The reaction SiH2Br2(g) → SiH2Br* + Br* (dissociative adsorption) at the two atoms of one dimer (bare Ge and bare Ge) on otherwise H-saturated Ge(001)(2×1) (2.56 nm² slab cell) was studied in r2SCAN+rVV10, where its Si-Ge bond length of the newly formed bond in the product equals 2.38 angstrom and its Br-Ge bond length of the newly formed bond in the product equals 2.34 angstrom. Within r2SCAN+rVV10, the reaction SiH2Cl2(g) → SiH2Cl* + Cl* (dissociative adsorption) at the two atoms of one dimer (bare Ge and bare Ge) on Ge₀.₈₇₅Sn₀.₁₂₅(001)-(2×1) with H background coverage around the reaction site, fully strained to Ge (−1.9%) (2.56 nm² slab cell) (remark: one random arrangement of the alloy) is found to have a Si-Ge bond length of the newly formed bond in the product of 2.37 angstrom and a Cl-Ge bond length of the newly formed bond in the product of 2.20 angstrom.